Formula  Symmetry  System  Functional  Result  expt.
enargite-type Cu3SbS4  -  Sn on the Cu site (site 2 of 2), 1 in 12  r2SCAN+SOC  D(E) averaged from about 0.4 eV below to about 0.4 eV above E_F 0.392 states/eV per atom  -
MoZn3(111) surface  Pm-3m, #221  11.0 Å film  PET-OMat-S (machine-learned potential)  surface energy per unit area 1.66 J/m2  -
Rh3Pt13  Amm2  neutral Pt vacancy (site 2 of 7), 32-atom cell  r2SCAN-L  D(E) averaged from about 0.4 eV below to about 0.4 eV above E_F 1.573 states/eV per atom  -
EuNiGe3  I4mm  (100) surface, 4.3 Å film  PBEsol  ⟨d_NN⟩ 2.508 Å; film thickness measured between the outermost atomic centers 2.752 Å; closest atom–atom distance 2.339 Å  -
V5Cu  C2/m, #12  Ag on the Cu site, 1 in 4  MS-B86bl  D(E) averaged from about 0.4 eV below to about 0.4 eV above E_F 1.119 states/eV per atom  -
PbSnSe2  P-1  neutral Se vacancy (next to 4 Pb and 2 Sn), 32-atom cell, from the pure elements  PET-OMAD-S (machine-learned potential)  defect formation energy 2.05 eV  -
ordered ZnSe0.5Te0.5  Pmm2, #25  -  HSE06  theoretical maximum bandgap in the neighbourhood of the Fermi energy 1.741 eV; theoretical energy gap between occupied and unoccupied states 1.741 eV  ZnSe0.5Te0.5 (alloy, F-43m): band gap 2.3 eV
Ti5Mo3  Pmm2, #25  neutral antisite Mo on the Ti sublattice (site 4 of 4), 32-atom cell, Mo-rich  PET-OMAD-S (machine-learned potential)  defect formation energy -0.31 eV  -